First-principles data

PtTbAs in F-43m was studied in PBEsol (remark: without LO-TO splitting), where its highest-frequency Γ mode without LO–TO splitting equals 161 cm⁻¹. Ga5B3N7P in P3m1 was studied in rVV10 (remark: without LO-TO splitting), where its highest-frequency Γ mode without LO–TO splitting equals 1112 cm⁻¹. Co2NpGe2 in I4/mmm was studied in PET-OMat-S (machine-learned potential) (remark: without LO-TO splitting), where its highest-frequency Γ mode without LO–TO splitting equals 289 cm⁻¹. Within PET-OMat-S (machine-learned potential), Co6TaTi in Fm-3m (remark: without LO-TO splitting) is found to have a highest-frequency Γ mode without LO–TO splitting of 273 cm⁻¹. Within PET-OMat-S (machine-learned potential), Al5Ni2Co2Ir in R3m (remark: without LO-TO splitting) is found to have a highest-frequency Γ mode without LO–TO splitting of 352 cm⁻¹. Hf4B2GeZn in P-6m2 was studied in HSE06 (remark: without LO-TO splitting), where its highest-frequency Γ mode without LO–TO splitting equals 595 cm⁻¹. Within PET-OMat-S (machine-learned potential), W4Ta5 in P-3m1 (remark: without LO-TO splitting) is found to have a highest-frequency Γ mode without LO–TO splitting of 183 cm⁻¹. Within PBEsol, Al4NiPtAgCu in Pmmm (remark: without LO-TO splitting) is found to have a highest-frequency Γ mode without LO–TO splitting of 354 cm⁻¹. GaTlSeTe in R3m was studied in r2SCAN+D3(BJ) (remark: without LO-TO splitting), where its highest-frequency Γ mode without LO–TO splitting equals 241 cm⁻¹. Within PET-OMAD-S (machine-learned potential), Ga4MgLa in P6/mmm (remark: without LO-TO splitting) is found to have a highest-frequency Γ mode without LO–TO splitting of 208 cm⁻¹. Within SevenNet-0 (machine-learned potential), NbMo3CN3 in P3m1 (remark: without LO-TO splitting) is found to have a highest-frequency Γ mode without LO–TO splitting of 683 cm⁻¹. Co4W2Nb in I4mm was studied in PET-OMat-S (machine-learned potential) (remark: without LO-TO splitting), where its highest-frequency Γ mode without LO–TO splitting equals 220 cm⁻¹.